DFT results

dried non-crystalline SiO2 with strained, surface-exposed Si and free OH at an areal density of 1.4 nm⁻², C atom (bonded to 2 H and 2 C; C-C 1.52 to 1.54 Å) of intact adsorbed (benzene)(1,3-cyclohexadiene)ruthenium, coverage 0.69 per nm² by PBEsol ΔSCF on r²SCAN+rVV10 geometries (remark: not checked against measurements; one small patch, and a learned potential made the glass; the surface is metastable, as it has a lower form) → core-level C 1s binding-energy shift (relative to C bonded to 2 H and 2 C in gaseous Ru(C6H6)(chd)) 1.01 eV
pristine Cu(100), C atom (bonded to 3 H and N; one of 2 alike) of intact adsorbed SiMe3(NMe2), coverage 0.99 per nm² by RPBE ΔSCF on r²SCAN+rVV10 geometries (remark: not checked against measurements) → core-level C 1s binding-energy shift (relative to C bonded to 3 H and N in gaseous SiMe3(NMe2), after adding the adsorbate-free surface's work function) -1.00 eV
4H-silicon carbide (P6_3mc, No. 186), defect pair of antisite C on the Si sublattice and As replacing Si, 4H polytype, charge +1, on the Si site with 4 C at 1.88 to 1.89 Å, atom: C with 4 C at 1.67 to 1.68 Å, part of the defect by PBEsol ΔSCF on r²SCAN geometries (remark: such values missed their lab check) → C 1s XPS chemical shift vs. the mean of all carbon sites in the defect-free crystal 3.74 eV
bare (001) surface of monoclinic HfO2, C atom (in C5HF6O2; bonded to 3 F and C; C-F 1.32 to 1.41 Å, C-C 1.56 Å) of reacted hexafluoroacetylacetone (enol) (split into C5HF6O2 (on Hf and O) and H (on O)), coverage 0.95 per nm² by HSE06 ΔSCF on r²SCAN+rVV10 geometries (remark: not checked against measurements; the surface is metastable, as it has a lower form; other products may be lower; less sure, as electrons probably drifted into a level that the hole pulls down) → C 1s BE shift relative to the C site in gaseous H(hfac) with bonds to 3 F and C and heavy-atom neighbors at 1.32, 1.34, 1.35 and 1.54 Å -1.51 eV
SiO2 on 4H-SiC(0001) and (000-1), C atom (bonded to 1 B at 1.64 Å and 3 Si at 1.90 to 1.91 Å; bonded to the added B; 1.3 Å into the 4H-SiC from the interface at the Si face (0001) of 4H-SiC) at a Si dangling bond (backed by three C) with B in place of the Si (charge 0; 1.2 Å into the 4H-SiC from the interface at the Si face (0001) of 4H-SiC) in a stack by HSE06 ΔSCF (remark: atoms' shifts narrowly missed their lab check; one small model of the interface) → C 1s core-level shift relative to the mean binding energy inside defect-free 4H-SiC 0.19 eV
hydroxylated alpha-phase Al2O3 (0001) with 15.3 × 10¹⁴ bridging OH groups per cm², C atom (in a molecule with no bond to the surface; bonded to O and 2 C; one of 2 alike) of intact adsorbed 2,2,6,6-tetramethyl-3,5-heptanedione (enol), coverage 0.73 per nm² by HSE06 ΔSCF on r²SCAN+rVV10 geometries (remark: not checked against measurements; less sure, as electrons probably drifted into a level that the hole pulls down) → core-level C 1s binding-energy shift (relative to C bonded to O and 2 C in gaseous Hthd, a mean over 2 such atoms) -0.30 eV
hydroxylated (-111) surface of monoclinic ZrO2 with 4.5 bridging OH groups per nm², C atom (bonded to 3 H and N; one of 4 alike) of intact adsorbed Hf(NEtMe)4, coverage 0.75 per nm² by PBEsol ΔSCF on r²SCAN+rVV10 geometries (remark: not checked against measurements; at best metastable, as a reacted form is lower; a bond of the surface opens) → core-level C 1s binding-energy shift relative to C bonded to 3 H and N in gaseous Hf(NEtMe)4, a mean over 4 such atoms -1.20 eV
Mo(110)-(2×1) with 0.5 ML of O in threefold hollow sites, C atom (in C11H19O2; bonded to O and 2 C; one of 2 alike) of reacted 2,2,6,6-tetramethyl-3,5-heptanedione (enol) (split into C11H19O2 (on Mo) and H (on O)), coverage 0.55 per nm² by PBEsol ΔSCF on r²SCAN+rVV10 geometries (remark: not checked against measurements; other products may be lower) → core-level C 1s binding-energy shift (relative to C bonded to O and 2 C in gaseous Hthd, a mean over 2 such atoms, after adding the adsorbate-free surface's work function) -1.54 eV
clean GaN(10-10) surface, C atom (in CHO2; bonded to H and 2 O) of reacted HCOOH (split into CHO2 (on Ga) and H (on N)), coverage 1.01 per nm² by PBEsol ΔSCF on r²SCAN+rVV10 geometries (remark: not checked against measurements; other products may be lower; less sure, as electrons probably drifted into a level that the hole pulls down) → C 1s binding energy shift vs. gaseous HCOOH (reference C bonded to H and 2 O) -2.11 eV
Ru(0001), with a full layer of H in fcc hollows, C atom (in C12H33HfN4, which has no bond to the surface; bonded to 3 H and N; C-N 1.46 Å) of reacted Hf(NEtMe)4 (turned into C12H33HfN4 (with H from the slab, with no bond to the surface)), coverage 0.63 per nm² by PBEsol ΔSCF on r²SCAN+rVV10 geometries (remark: not checked against measurements; other products may be lower; the hole is probably overscreened in this small cell) → core-level C 1s binding-energy shift (relative to C bonded to 3 H and N in gaseous Hf(NEtMe)4, a mean over 4 such atoms, after adding the adsorbate-free surface's work function) 0.04 eV
clean anatase-TiO2(101) slab, C atom (in C4F6; bonded to F and 2 C; one of 2 alike) of reacted hexafluorobutadiene (rearranged), coverage 0.86 per nm² by HSE06 ΔSCF on r²SCAN+rVV10 geometries (remark: not checked against measurements; other products may be lower) → core-level shift of C 1s relative to C bonded to 2 C and F in gaseous C4F6 0.05 eV
(111) surface of iridium with 25% of its fcc hollows occupied by oxygen in a 2×2 superstructure, C atom (bonded to 2 H, N and C; one of 2 alike) of intact adsorbed HNEt2, coverage 0.98 per nm² by r²SCAN ΔSCF on r²SCAN+rVV10 geometries (remark: not checked against measurements) → core-level C 1s binding-energy shift (relative to C bonded to 2 H, N and C in gaseous HNEt2, after adding the adsorbate-free surface's work function) -0.50 eV, initial-state part of the C 1s shift (relative to C bonded to 2 H, N and C in gaseous HNEt2, after adding the adsorbate-free surface's work function) 1.70 eV, final-state (screening) part of the C 1s shift (relative to C bonded to 2 H, N and C in gaseous HNEt2, after adding the adsorbate-free surface's work function) -2.20 eV
fluorine-passivated Si(100)-2×1 surface with a single F on every dimer atom, C atom (bonded to H, 2 C and O) of intact adsorbed AlMe2(OiPr), coverage 0.85 per nm² by HSE06 ΔSCF on r²SCAN+rVV10 geometries (remark: not checked against measurements; at best metastable, as a reacted form is lower; less sure, as electrons probably drifted into a level that the hole pulls down) → C 1s core-level shift with respect to C bound to H, O and 2 C in gas-phase dimethylaluminum isopropoxide 1.09 eV
NH2- and NH-covered beta-phase Si3N4(0001) (6.0 and 6.0 per nm², respectively), C atom (in a molecule with no bond to the surface; bonded to 3 H and C; one of 4 alike) of intact adsorbed Hf(NEtMe)4, coverage 0.67 per nm² by PBEsol ΔSCF on r²SCAN+rVV10 geometries (remark: not checked against measurements) → C 1s core-level shift vs. C bound to 3 H and another C in gas-phase TEMAH -0.50 eV